Simulation summary

Within r²SCAN, Sb_Mg in MgHg2STe2 (P3m1) (1/4 substitution) is found to have an a-axis lattice constant of 4.570 Å, a c-axis length of 10.82 Å, an average distance from the dopant site to its nearest neighbor of 2.504 Å and a ΔV_atom/V_atom of 3.680 %.
Zr6CN5 (Cmmm) was studied in r²SCAN, where its a-axis lattice constant equals 4.599 Å, its b equals 13.84 Å and its c-axis length equals 4.613 Å.
Measurements on CdSnP2 (I-42d) find a = 5.9 Å and a density of 4.853 g/cm³ (chalcopyrite, X-ray). Within r²SCAN, chalcopyrite CdSnP2 (I-42d) is found to have an a-axis lattice constant of 5.933 Å, a c-axis length of 11.60 Å, a calculated density of 4.769 g/cm³, an avg. NN distance rNN of 2.536 Å and an avg. distance from P to its 4 NNs of 2.550 Å.
Within PBEsol, HfZrTiN3 (Imm2) is found to have an a-axis lattice constant of 3.135 Å, a b of 4.441 Å, a c-axis length of 9.396 Å, a calculated density of 9.130 g/cm³, an avg. NN distance rNN of 2.187 Å and a minimum interatomic distance of 2.176 Å.
Within PBEsol, I substituting for Se in Se (P3121) (under -1% of biaxial strain in the (0001) plane, 1 in 27) is found to have an a-axis lattice constant of 4.017 Å, a c-axis length of 5.313 Å, a mean dopant–neighbour distance over the 2 closest atoms of 2.878 Å and a ΔV_atom/V_atom of 2.736 %.
Within PBEsol, Sb substituting for Ge in GeSi7 (P-42m) (under -2.25% of biaxial strain in the (001) plane, 1 in 4) is found to have an a-axis lattice constant of 5.335 Å, a c-axis length of 5.625 Å, a mean dopant–neighbour distance over the 4 closest atoms of 2.546 Å and a ΔV_atom/V_atom of 0.920 %.
Fe_Mo (next to 6 S) in Mo2S3Se (Pmn21) (Fe doping level: 12.5%) was studied in PBE+D3(BJ), where its a-axis lattice constant equals 3.181 Å, its b equals 12.21 Å, its c-axis length equals 5.501 Å, its mean dopant–neighbour distance over the 6 closest atoms equals 2.333 Å and its ΔV_atom/V_atom equals -0.584 %.
InGaAsSb (R3m) was studied in PBE, where its a-axis lattice constant equals 4.387 Å, its c-axis length equals 21.47 Å, its calculated density equals 5.307 g/cm³, its avg. NN distance rNN equals 2.590 Å and its minimum interatomic distance equals 2.492 Å.
C_N (next to 1 Nb and 5 Ti) in Ti3NbN4 (Cmmm) (C doping level: 25%) was studied in r²SCAN, where its a-axis lattice constant equals 6.103 Å, its b equals 8.638 Å, its c-axis length equals 3.035 Å, its mean dopant–neighbour distance over the 6 closest atoms equals 2.127 Å and its ΔV_atom/V_atom equals 1.571 %.
Within PBE, a vanadium-for-W substitution in NaNbWO6 (R3) (1/4 substitution) is found to have an a-axis lattice constant of 5.504 Å, a c-axis length of 13.57 Å, a mean dopant–neighbour distance over the 6 closest atoms of 1.921 Å and a ΔV_atom/V_atom of -0.325 %.
A 2D sheet of GaSe (in-plane strain εxx = εyy = -1%) was studied in PBEsol, where its a-axis lattice constant equals 3.702 Å and its out-of-plane distance between the outermost atoms equals 4.857 Å.
In the lab, ZnO (P63mc) shows a = 3.249 Å and a density of 5.61 g/cm³ (bulk). Within PBE, B4 ZnO is found to have an a-axis lattice constant of 3.287 Å, a c-axis length of 5.306 Å, a calculated density of 5.443 g/cm³, an avg. NN distance rNN of 2.003 Å and an avg. distance from Zn to its 4 NNs of 2.005 Å.